Simulation summary

formula & space group & theory & result \\
\hline
Nb14WFe & No. 123 & r²SCAN & local magnetic moment on Fe 2.38 μ_B \\
AgNiF2 & No. 166 & r2SCAN+U+rVV10 & local magnetic moment on Ni 1.73 μ_B; local magnetic moment on F 0.10 μ_B \\
Ba2Cu2SbO6 & No. 12 & r²SCAN & local magnetic moment on Cu 0.33 μ_B \\
RhPt6Ga & No. 69 & r²SCAN & local magnetic moment on Rh 0.34 μ_B \\
KTl2UTe4 & No. 10 & r2SCAN+rVV10 & local magnetic moment on U 2.07 μ_B \\
K2UTiTe4 & No. 10 & r2SCAN+rVV10 & local magnetic moment on U 2.49 μ_B; local magnetic moment on Ti 1.32 μ_B \\
YZrGa & No. 139 & r²SCAN & local magnetic moment on Y 0.08 μ_B; local magnetic moment on Zr -0.14 μ_B \\
Eu2SbH & P4/nmm & r²SCAN & local magnetic moment on Sb -0.13 μ_B \\
Ca2MnCu3Ge4 & No. 115 & r²SCAN & local magnetic moment on Mn 3.59 μ_B \\
YU2N2S3 & I4/mmm & r²SCAN & local magnetic moment on U 1.31 μ_B; local magnetic moment on N -0.14 μ_B \\
EuSc3(BO3)4 & C2/c & r²SCAN & local magnetic moment on Eu 6.03 μ_B \\
GaCrTaO6 & No. 102 & r2SCAN+U & local magnetic moment on Cr 1.77 μ_B \\
PuCm6O12 & No. 148 & r²SCAN & local magnetic moment on Pu 2.90 μ_B; site-projected magnetic moment of curium 6.24 μ_B \\
Fr3CoF7 & No. 55 & r2SCAN+U & local magnetic moment on Co 0.92 μ_B \\
Sr4MgFe3O12 & No. 229 & r2SCAN+U & local magnetic moment on Fe 3.07 μ_B \\
BiCu2RuO6 & C2/c & r2SCAN+U & local magnetic moment on Cu -0.59 μ_B; local magnetic moment on Ru 1.41 μ_B \\
RbNiFeF6 & No. 149 & r2SCAN+U & local magnetic moment on Ni -1.75 μ_B; local magnetic moment on Fe 4.09 μ_B; local magnetic moment on F 0.06 μ_B \\
FeRhIr2 & No. 139 & r²SCAN & local magnetic moment on Fe 3.21 μ_B; local magnetic moment on Rh 0.11 μ_B; local magnetic moment on Ir 0.15 μ_B \\
Ba4Nb2TcO12 & No. 160 & r²SCAN & local magnetic moment on Tc 0.44 μ_B \\
RbPbMn2Br8 & No. 147 & r2SCAN+U+rVV10 & local magnetic moment on Pb -0.09 μ_B; local magnetic moment on Mn 4.31 μ_B \\
Zn2CoPoO6 & C2/c & r2SCAN+U & local magnetic moment on Co 2.62 μ_B \\
CaEuNCl & No. 160 & r²SCAN & local magnetic moment on Eu 6.65 μ_B; local magnetic moment on N -0.11 μ_B \\
Fe4RhPd5 & No. 12 & r²SCAN & local magnetic moment on Rh 0.96 μ_B \\
CsV2Br8 & No. 2 & r2SCAN+U+rVV10 & local magnetic moment on V 1.48 μ_B \\